r²SCAN gives Mg2VPd8 [C2/m] a nearest neighbours (Mg–Pd) of 2.66 Å, a nearest neighbours (V–Pd) of 2.69 Å and a nearest neighbours (Pd–Pd) of 2.72 Å.
r²SCAN predicts that NiPd2Cu [P4/mmm] has a nearest neighbours (Ni–Pd) of 2.59 Å and a nearest neighbours (Pd–Cu) of 2.62 Å.
r²SCAN gives Ba2Sr2La2Cu6O13 [Fmm2] a nearest neighbours (Cu–O) of 1.79 Å, a nearest neighbours (La–O) of 2.47 Å, a nearest neighbours (Sr–O) of 2.62 Å and a nearest neighbours (Ba–O) of 2.74 Å.
r2SCAN+rVV10 predicts that NaLaTeS [R-3m] has a nearest neighbours (La–S) of 2.86 Å and a nearest neighbours (Na–Te) of 3.00 Å.
r²SCAN predicts that Ba2SbO2Se2 [I4/mmm] has a nearest neighbours (Sb–O) of 2.23 Å, a nearest neighbours (Sb–Se) of 2.74 Å and a nearest neighbours (Ba–O) of 2.99 Å.
r²SCAN predicts that NiAs2O [P21/m] has a nearest neighbours (Ni–O) of 1.87 Å, a nearest neighbours (Ni–As) of 2.36 Å and a nearest neighbours (As–As) of 2.49 Å.
r2SCAN+rVV10 gives Na3Pm2AcSe6 [C2/m] a nearest neighbours (Pm–Se) of 2.95 Å, a nearest neighbours (Na–Se) of 2.97 Å and a nearest neighbours (Ac–Se) of 3.07 Å.
r²SCAN predicts that Sc3CoBi [P21/m] has a nearest neighbours (Sc–Co) of 2.44 Å and a nearest neighbours (Sc–Bi) of 3.05 Å.
r²SCAN gives CaNbGe3 [P63/mmc] a nearest neighbours (Ge–Ge) of 2.52 Å, a nearest neighbours (Nb–Ge) of 2.64 Å and a nearest neighbours (Ca–Ge) of 3.17 Å.
r²SCAN predicts that Sc2AuSi3 [Fmmm] has a nearest neighbours (Si–Si) of 2.28 Å, a nearest neighbours (Au–Si) of 2.35 Å, a nearest neighbours (Sc–Si) of 2.92 Å and a nearest neighbours (Sc–Au) of 2.99 Å.
r2SCAN+rVV10 predicts that C7H7ClCuNO [P21/c] has a nearest neighbours (H–C) of 1.08 Å, a nearest neighbours (C–O) of 1.22 Å, a nearest neighbours (N–C) of 1.34 Å, a nearest neighbours (C–C) of 1.38 Å, a nearest neighbours (N–Cu) of 1.96 Å and a nearest neighbours (Cu–Cl) of 2.30 Å.
r2SCAN+U predicts that Cu4CoBr6F [Cm] has a nearest neighbours (Cu–F) of 2.09 Å, a nearest neighbours (Cu–Br) of 2.39 Å and a nearest neighbours (Co–Br) of 2.58 Å.